Calculated properties

Calculations on Fe substituting for Ir (4-fold site) in Ca2Ir3PtSi4 (C222) (1 in 9) with PBEsol+DMFT yield a highest long-lived on-site d-electron moment in the paramagnetic (PM) phase of 0.427 μ_B and a largest instantaneous d-shell moment m$_{inst}$ of 1.753 μ_B.

With r2SCAN meta-GGA, we obtain for the (010) surface of Mn2TiS4 (C2/m) (4.9 Å film) a max. atomic spin moment m$_{s}$ of 4.302 μ_B.

Calculations on a nanosheet of HfZrS$_{4}$ (C2/m, #12) (2 layers) with HSE06+D3 yield an IP of 7.02 eV.

Calculations on the (100) surface of LiCaBi (Pnma) (11.5 Å film) with r2SCAN meta-GGA (remark: doubtful: the cell's symmetry or starting geometry may have kept it from a lower structure) yield a surface energy γ of 0.87 J/m2.

With DFT (PBEsol), we obtain for hafnium at the titanium position (next to 4 Pt, 4 Ti and 4 Zn) in Ti$_{3}$Pt$_{2}$Zn (Pmma, #51) (1 in 12) (remark: doubtful) a cell spin magnetic moment of 0.000 μ_B, a max. atomic spin moment m$_{s}$ of 0.000 μ_B and a spin polarization near E$_{F}$ of -2.21 %.

Calculations on PdPtS$_{4}$ (Fdd2, #43) with DFT-LDA (remark: doubtful: it includes the strain energy of another functional's geometry) yield a ΔH$_{mix}$ relative to PtS$_{2}$ (Pnnm) and PdS$_{2}$ (Pnnm) of 19.32 meV atom⁻¹.

Calculations on CoPdNi$_{5}$ (11$\bar{2}$0) (R3m, #160) (3.8 Å film) with EAM (force field) yield a surface energy γ of 1.98 J/m2.

Calculations on P substituting for S (site 3 of 3) in Pb4S3Se (Cmmm) (1 in 12) with HSE06 hybrid DFT yield a calculated widest band gap in the vicinity of the Fermi level of 0.597 eV and a calculated energy gap between occupied and unoccupied states of 0.000 eV.